When a Br atom (in Br3Si; bonded to Si, and to Hf of the surface; one of 2 alike) of reacted SiBr4 (split into Br3Si (on Hf and O) and Br (on Hf)) on bare, unpassivated (-111) surface of the monoclinic polymorph of HfO2 (surface coverage 0.76 nm⁻²) is calculated with HSE06 ΔSCF on r2SCAN+rVV10 geometries (remark: its lab check passed, but had no case like this; other products may be lower), the core-level Br 3d5/2 binding energy (from the vacuum level of the adsorbate-free surface, calibrated to one measured line) is 75.92 eV.